Simulation summary

| compound | symmetry | system | functional | substitutional energy [eV] |
|---|---|---|---|---|
| SrPdIn | Pnma | Pt substituting for Pd, 1 in 8 | DFT-PBEsol | -0.3 |